* ordered Mg0.5Cd0.5At2 in I-4, 1 + 1 superlattice: DFT-PBEsol hole mass (harmonic mean over directions) 0.479 m_e
* PbCsAs in R3m: LAK hole mass (harmonic mean over directions) 0.423 m_e
* BiSr4SbBr2 in P2/m, 1 + 1 superlattice: DFT-r2SCAN hole mass (harmonic mean over directions) 0.492 m_e
* Sr2SiGeO6 in P4/mmm, 1 + 1 superlattice: DFT-r2SCAN hole mass (harmonic mean over directions) 0.941 m_e, median energy of the optical transitions 11.33 eV
* AuCsSe2 in P4/mbm: MS1 (remark: doubtful) hole mass (harmonic mean over directions) 1.226 m_e
* Ba2CPNIBr in Cm, 1 + 1 superlattice: DFT-PBEsol hole mass (harmonic mean over directions) 1.881 m_e, median energy of the optical transitions 5.996 eV
* PbSnSb2O4ICl in Cm, 2 + 2 superlattice: DFT-r2SCAN hole mass (harmonic mean over directions) 1.099 m_e
* CdGeN2 in I-42d: TM (remark: doubtful) hole mass (harmonic mean over directions) 0.271 m_e
* ordered ZnS0.5Se0.25Te0.25 in P-4m2: DFT-PBEsol (remark: doubtful) hole mass (harmonic mean over directions) 0.268 m_e
* InHg2LiSe2S2 in C2, 1 + 1 superlattice: TASK hole mass (harmonic mean over directions) 0.414 m_e
* Ca2CdZnSe2S2 in Pmm2, 1 + 1 superlattice: SOGGA hole mass (harmonic mean over directions) 1.712 m_e
* TiGeO4 in I41/a: DFT-r2SCAN (remark: doubtful) hole mass (harmonic mean over directions) 1.356 m_e
* ordered ZnSe0.5S0.5 in P-4m2, 4 + 4 superlattice: r2SCAN+D3(BJ) hole mass (harmonic mean over directions) 0.434 m_e
* Zn3Cd3SeSTe4 in Pm, 1 + 1 superlattice: DFT-PBEsol (remark: doubtful: the gap is so narrow that the bands may be inverted) hole mass (harmonic mean over directions) 0.133 m_e
* ordered BaMo0.5W0.5O4 in I-4, 1 + 1 superlattice: DFT-PBEsol (remark: doubtful) hole mass (harmonic mean over directions) 3.001 m_e
* ordered K0.5Na0.5InAs in Cm, 1 + 1 superlattice: DFT-r2SCAN hole mass (harmonic mean over directions) 0.629 m_e